First-principles data

compound; space group; case; method; result; measured
Sc3YSb3Te; Imma; -; DFT (r2SCAN); "density 5.561 g/cm³; mean distance to the nearest neighbour 2.964 Å; lattice constant a 8.453 Å; lattice constant b 11.97 Å; lattice constant c 8.458 Å"; -
osmium tetraoxide; I-42m; -; HSE06+D3; "density 4.769 g/cm³; mean distance to the nearest neighbour 1.701 Å; lattice constant a 4.673 Å; lattice constant c 8.108 Å; mean distance from the Os site to its 4 nearest neighbours 1.701 Å"; OsO4 (C2/c): density = 4.91 g/cm³ (295 K)
Cd2SnGeAs4; Aem2; -; DFT (r2SCAN); "density 5.489 g/cm³; mean distance to the nearest neighbour 2.521 Å; lattice constant a 8.534 Å; lattice constant b 8.510 Å; lattice constant c 11.93 Å"; -
In2AsPS6; Pmmm; -; hybrid DFT (HSE06); "density 3.274 g/cm³; mean distance to the nearest neighbour 2.313 Å; lattice constant a 7.190 Å; lattice constant b 8.138 Å; lattice constant c 9.152 Å"; -
Ta3ZrMg5; C2/c; -; DFT (r2SCAN); "density 6.788 g/cm³; mean distance to the nearest neighbour 2.842 Å; lattice constant a 10.78 Å; lattice constant b 10.20 Å; lattice constant c 7.119 Å; β of the conventional cell 109.2 °"; -
BaSrYVO6; I-4; -; hybrid DFT (HSE06); "density 5.657 g/cm³; mean distance to the nearest neighbour 2.079 Å; lattice constant a 5.741 Å; lattice constant c 8.207 Å; mean distance from the V site to its 6 nearest neighbours 1.878 Å"; -
LaNiAl; P-62m; -; DFT (r2SCAN); "density 6.207 g/cm³; mean distance to the nearest neighbour 2.771 Å; lattice constant a 7.117 Å; lattice constant c 4.109 Å; mean distance from the Al site to its 12 nearest neighbours 3.012 Å"; -
NbIr2Co; Ama2; -; DFT (r2SCAN); "density 15.91 g/cm³; mean distance to the nearest neighbour 2.617 Å; lattice constant a 4.375 Å; lattice constant b 9.455 Å; lattice constant c 5.412 Å; shortest distance from Ir to another atom 2.595 Å"; -
AlGaInP3; P3m1; -; DFT (r2SCAN); "density 3.816 g/cm³; mean distance to the nearest neighbour 2.388 Å; lattice constant a 3.964 Å; lattice constant c 9.734 Å; mean distance from the P site to its 4 nearest neighbours 2.431 Å"; -
BiNiO4; I4_1md; -; DFT (r2SCAN); "density 7.870 g/cm³; mean distance to the nearest neighbour 1.936 Å; lattice constant a 6.731 Å; lattice constant c 6.178 Å; mean distance from the Bi site to its 4 nearest neighbours 2.099 Å"; -
Cd6PtSr; P4/mmm; -; DFT (r2SCAN); "density 8.004 g/cm³; mean distance to the nearest neighbour 2.863 Å; lattice constant a 4.566 Å; lattice constant c 9.527 Å; mean distance from the Cd site to its first shell of neighbours 3.010 Å"; -
OsCoBa2O6; Fm-3m; -; DFT (PBEsol); "density 8.129 g/cm³; mean distance to the nearest neighbour 2.128 Å; lattice constant a 7.971 Å; mean distance from the Co site to its 4 nearest neighbours 2.043 Å"; -
ordered AlAs0.375Sb0.625; R3m; R3m ordered phase, 12% dissimilar pairs; hybrid DFT (HSE06); "density 4.055 g/cm³; mean distance to the nearest neighbour 2.560 Å; lattice constant a 4.234 Å; lattice constant c 83.04 Å"; -
ordered Hf0.5Ti1.5Sn; P-3m1; P-3m1 ordered phase, 43% dissimilar pairs; DFT (r2SCAN); "density 8.099 g/cm³; mean distance to the nearest neighbour 2.796 Å; lattice constant a 4.825 Å; lattice constant c 11.38 Å"; -
C4H6N2S2Pb; Pmmn; -; HSE06+D3; "density 2.685 g/cm³; mean distance to the nearest neighbour 1.251 Å; lattice constant a 7.886 Å; lattice constant b 9.528 Å; lattice constant c 5.817 Å; mean distance from the Pb site to its 4 nearest neighbours 2.246 Å"; -
Hf2Pt6B; Fm-3m; -; DFT (r2SCAN); "density 18.29 g/cm³; mean distance to the nearest neighbour 2.299 Å; lattice constant a 8.236 Å; mean distance from the Hf site to its 12 nearest neighbours 2.913 Å"; -